{"formula": "rutile (titania)", "case": "fluorine atom occupying an oxygen lattice site (F_O), charge 0, spin 1/2, about Cs symmetry, nucleus: Ti with 6 O at 1.91 to 2.03 Å, 3.54 Å from the atom with the most spin", "xc": "PBEsol on HSE06 geometries", "remark": "not checked against measurements", "nuclear quadrupole coupling constant C_Q of ⁴⁷Ti [MHz]": -13.8}